DFT results

| crystal | system | method | remark | molecular E_ads, negative for exothermic adsorption [eV] |
|---|---|---|---|---|
| hydroxylated monoclinic ZrO2(-111), with 4.5 bridging OH per nm² | (1,3-cyclohexadiene)(p-cymene)ruthenium adsorbed, 1.33 nm² cell | rev-vdW-DF2//r²SCAN+rVV10 | not checked against measurements | -0.95 |
| bare Ru(0001) | HfCl4 adsorbed on a full inhibitor layer of acetone (bound by acetone → C3H5O* + ½ H2; 4.4 per nm²), 1.57 nm² cell | r²SCAN+rVV10 | not checked against measurements; it binds more strongly between the inhibitors; the inhibitors move aside, over an unknown barrier | -0.70 |